{"compound": "orthorhombic BaAu2GeS2Se2", "space_group": "P21212", "method": "PBEsol", "median energy of the optical transitions [eV]": 4.331}
{"compound": "monoclinic zirconium tungstate", "space_group": "C2/m", "method": "HSE06", "median energy of the optical transitions [eV]": 8.376}
{"compound": "monoclinic Cu4Hf2Se5S", "space_group": "Pm", "method": "HSE06", "median energy of the optical transitions [eV]": 4.593}
{"compound": "tetragonal HfZr2TiSi4O16", "space_group": "P-4m2", "method": "HSE06", "median energy of the optical transitions [eV]": 11.19, "energy of mixing from ZrTiSi2O8 and HfZrSi2O8 in the I-4m2 structure [meV/atom]": 3.782}
{"compound": "ullmannite-type IrSbSe", "space_group": "P213", "method": "TASK", "median energy of the optical transitions [eV]": 4.196}
{"compound": "cubic IrAsSe", "space_group": "P213", "method": "MS2", "median energy of the optical transitions [eV]": 4.037}
{"compound": "AgBS2", "space_group": "R3c", "system": "K substituting for Ag, 1 in 6", "method": "PBEsol", "median energy of the optical transitions [eV]": 5.540}
{"compound": "monoclinic SrCa3Zr4O12", "space_group": "Pm", "method": "DD-r2SCANH", "median energy of the optical transitions [eV]": 10.99}